Calculated properties

When the fourth intermediate in the aqueous cleavage of the Si-N bond of Si(NH2)2(OH)-NHSiH3 (a cluster model of silicon nitride) by acetic acid (3 further explicit waters, etchant at 1 mol/L, associative path; at this point: adduct) is calculated with ωB97M-V/SMD//B3LYP-D4, the Wiberg bond order (WBO) of the silicon–nitrogen bond to the leaving group is 0.66, the intrinsic atomic orbital partial charge on the central silicon atom is 1.74 e and the partial charge on the leaving nitrogen from intrinsic atomic orbital analysis is -1.19 e.
We ran r2SCAN on the L12 Al3Sc(111) / about 5 Å of melt-quenched TaN / L12 Al3Sc(111) junction (the lowest in energy of 3 small samples, listed from the bottom up, close-packed rows parallel, the two leads aligned) (remark: this method missed its lab check; a learned potential made the glass; the film has reacted with the leads) and found that its rigid-separation work at the weakest cleavage plane is 2.66 J m-2, its rigid work of separation (between the lower Al3Sc and the TaN) is 4.37 J/m² and its rigid work of separation (between the TaN and the upper Al3Sc) is 4.52 J/m².
When tetragonal (P42/nmc) Hf0.5Zr0.5O2 with Co on 6.25% of the cation sites and compensating vacancies on 3.12% of the O sites (stress-free, one quasi-random Hf15Zr15Co2O62 cell) is calculated with HSE06 on r2SCAN+rVV10 geometries (remark: not checked against measurements), the calculated bandgap energy (counting any defect levels) is 4.74 eV.
We ran rev-vdW-DF2//r2SCAN+rVV10 on the reaction MoCl5 → MoCl4* + Cl* at a full inhibitor layer of acetylacetone (enol) (bound by Hacac → C5H7O2* + ½ H2; 2.7 per nm²), less one molecule per cell, on pristine Cu(111) (1.48 nm² cell) (remark: not checked against measurements; an unconfirmed saddle) and found that its transition-state energy relative to the separated reactants is -2.73 eV, its activation barrier relative to the adsorbed state is 0.30 eV and its transition-state destabilization by the inhibitor (positive if raised), inhibited minus uninhibited surface at their respective best sites is -0.34 eV.
We ran ωB97M-V/SMD//B3LYP-D4 with no outer waters on [In(H₃SiO₄)(OH)(H₂O)₄]+ in water (octahedral, singlet, ligand bound by 1 O, protonated at O ×3; ligand, in any protonation state: silicate) and found that its IAO-derived charge on the indium atom is 1.62 e, its net charge on the H₃SiO₄ ligand from IAO population analysis is -0.56 e, its IAO charge per coordinated H2O (avg.) is 0.14 e, its intrinsic atomic orbital (IAO) charge of the hydroxo ligand is -0.61 e and its highest IAO charge on any H atom is 0.438 e.
When a magnesium atom occupying a gallium lattice site in gallium aluminum nitride (GaAl₇N₈) in Cm, no. 8 (an ordered alloy, in the growth that favours it most, with chemical potentials relative to the elements of -0.85 eV for Mg and -0.27 eV for Ga) is calculated with r2SCAN with HSE06 band edges + a polaron self-interaction correction (remark: not checked against measurements), the energy of formation for net charge 0 with the electron chemical potential at the VBM is 2.15 eV.
We ran LAK with a full core hole on r2SCAN geometries on an O atom (neighbours Ga at 1.85 Å (which has 4 O), Ga at 1.86 Å (4 O), In at 2.15 Å (5 O)) in non-crystalline In–Ga–Zn oxide with [In]:[Ga]:[Zn] = 1:3:2 (defect-free, quenched sample 3, 1 eV broadening, energy scale calibrated to ZnO's measured peak) (remark: not checked against measurements; a learned potential made the glass) and found that its σ_peak (O K-edge absorption, 1st of 2 peaks) is 1.05 Mb and its peak absorption cross section at the oxygen K edge (2nd peak out of 2) is 0.95 Mb.
When an In atom (bonded to 6 O; 3.98 Å from the defect) at interstitial H (charge -1; as a hydroxyl; nearest metals Ga at 2.4 Å, In at 2.6 Å, Zn at 2.7 Å, In at 2.7 Å and In at 2.9 Å) in non-crystalline In–Ga–Zn oxide with [In]:[Ga]:[Zn] = 3:1:2 is calculated with r2SCAN (remark: not checked against measurements; a learned potential made the glass; metals trap two of the electrons, and in HSE06 such forms are almost never as stable as charge +1; includes a lasting rearrangement of the glass; without the cell's charged background, about 0.2 eV higher per unit of positive charge; with the core hole its sign may differ), the ΔEB(In 1s, initial state) with respect to the pristine-film In average is -0.37 eV and the initial-state ΔBE(In 1s) vs. the same atom without the defect is 0.02 eV.
When V_O defect in the interface region of a-HfO₂ on a-InGa₃Zn₂O₈ (0.9 Å into the amorphous HfO2 from interface 2, at a site bonded to 2 Hf + 1 Zn) is calculated with TASK (remark: one site in one model; a metastable level in HSE06; not converged with the cell's size; the same calculation in HSE06 missed its lab check), the (+1/0) charge transition level above the a-InGa₃Zn₂O₈ VBM is 2.25 eV.
When (001) surface of hydroxylated monoclinic HfO₂, 7.6 bridging OH groups per nm², following adsorption of 1.9 HCl per nm² (1.05 nm² cell) is calculated with r2SCAN+rVV10, the mean Bader charge before modification of surface Hf bonded to 1 Cl of the added atoms is 2.69 e, the mean QTAIM (Bader) atomic charge of surface Hf in the modified surface, 1 added Cl attached is 2.72 e, the mean interatomic distance, prior to modification, along the Hf–O back bonds that stay intact, for surface Hf binding 1 added Cl is 2.093 Å and the mean bond distance from surface Hf carrying 1 added Cl to its back-bonded O neighbours, intact bonds, after modification is 2.128 Å.
We ran ωB97M-V/C-PCM//B3LYP-D4 on the conversion of HF + Si(OH)₃(OP(O)(OH)₂) to P(O)F(OH)₂ + Si(OH)₄ in water (undissociated molecules at 1 mol/L in pure water, no explicit solvent) (remark: checked against only a few measurements) and found that its Gibbs free energy of reaction at 25 °C is -10.0 kJ mol⁻¹.
When polar orthorhombic (Pca21) ZrO₂ with Al on 3.12% of the cation sites and F on 1.56% of the anion sites (stress-free, one quasi-random Zr31AlO63F cell) is calculated with HSE06 (remark: not checked against measurements), the calculated bandgap energy (counting any defect levels) is 5.60 eV.
We ran ωB97M-V//ωB97X-D3(BJ) on the process e⁻ + NbCl₅(NH₃) → NbCl₅⁻ + NH₃ (DEA, gas phase) (remark: not checked against measurements) and found that its thermodynamic threshold energy at 0 K is -2.32 eV.
When the aqueous cleavage of the Si-O bond of Si(OH)2-O in the ring Si(OH)2O(Si(OH)2O)2 (a cluster model of strained SiO2) by acid hydrolysis with H3O⁺ (3 further explicit waters, etchant at 1 mol/L, associative path) is calculated with ωB97M-V/SMD//B3LYP-D4 (remark: this method missed its lab check; probably too high, as the hydronium must stay beside the bond), the gas-phase electronic energy component of the Gibbs free energy of activation at 25 °C is -61.2 kJ mol⁻¹, the implicit-solvent correction to the activation free energy at 25 °C is 73.1 kJ mol⁻¹, the zero-point component ΔE_ZPE of the Gibbs activation energy at 25 °C is 13.5 kJ mol⁻¹, the thermal enthalpy contribution to the Gibbs free energy of activation at 25 °C is -6.6 kJ mol⁻¹ and the −TΔS contribution to ΔG‡ at 25 °C is 69.5 kJ mol⁻¹.
We ran PBEsol on vacancy-compensated Lu-doped ZrO₂ (monoclinic, P21/c) with 6.25% Lu on cation sites and 1.56% vacancies on O sites (stress-free, one quasi-random Zr30Lu2O63 cell) (remark: not checked against measurements) and found that its calculated bandgap energy (counting any defect levels) is 3.50 eV.
When one HF molecule in densified a-SiO₂ (at one cell's bottleneck, in a ring of 10 Si and 10 O atoms, centred 1.78 Å from the nearest atom of the undisturbed glass, closest contact H to O 1.57 Å) is calculated with r2SCAN+rVV10 (remark: the glass is a bond-switching model), the hop length d over the migration barrier is 3.9 Å, the maximum net displacement of a glass atom in the jump over the barrier is 0.3 Å, the ΔE‡ for that one hop from the shallower to the deeper site (coarser settings) is 0.38 eV and the Em of that single hop from its lower-energy site (coarser settings) is 0.76 eV.